ordered GeSe0.25Te0.75 (C2/m); PET-OMAD-S (machine-learned potential); volume: 25 Å³/atom